Calculated properties

According to GGA-PBE, the (010) surface of CoPdAs [Pnma] (5.5 Å film) has a vacuum work function of 4.65 eV.
According to GGA-PBEsol, a RuCoGeSi(100) slab [No. 4] (9.2 Å thin film) has a near-Fermi-level density of states (DOS, window half-width ≈ 0.2 eV) of 0.528 states/eV per atom and a maximum spin magnetic moment on a single atom of 0.000 μB.
According to GGA-PBEsol, Si6Ge2CSn3 [Cm] has a volume of 21.6 Å3/atom.
At the r²SCAN level, a BaPtSb(11-20) slab [No. 187] (6.9 Å thin film) shows a near-Fermi-level density of states (DOS, window half-width ≈ 0.2 eV) of 0.973 states/eV per atom.
According to PET-OMAD-S+D3(BJ) (machine-learned potential), a sheet of TiSnF8 [Cmmm] (2 layers) has a cleavage energy E_cl of 0.34 J m-2.
At the PBE+D3(BJ) level, InGaSe2 [R3m] (under +2% of biaxial strain in the (0001) plane (on the ordered crystal's own axes)) shows a lattice parameter along the a axis of 3.971 Å and a cell length c of 23.99 Å.
According to RPBE, the (11-20) surface of BeZnSe2 [P3m1] (3.9 Å film) has an electron affinity (EA) of 2.37 eV.
At the r²SCAN+SOC level, ScAgSn [No. 189] shows a near-Fermi-level density of states (DOS, window half-width ≈ 0.4 eV) of 0.254 states/eV per atom.
According to LDA (VWN), TaSnSe4 [No. 10] has a near-Fermi-level density of states (DOS, window half-width ≈ 0.2 eV) of 0.438 states/eV per atom.
At the GGA-PBEsol level, a wurtzite MgTe(11-20) slab (16.0 Å thin film) shows an electron affinity (EA) of 3.33 eV.
At the r²SCAN level, a tetragonal scheelite BiVO4(001) slab (8.7 Å thin film) shows a γ_surf of 0.52 J m-2.
At the r²SCAN level, a neutral molybdenum-site vacancy in WMoS4 [No. 187] (relative to the pure elements, supercell of 24 atoms) (remark: doubtful: it includes the strain energy of another functional's geometry) shows an E_f of 7.02 eV.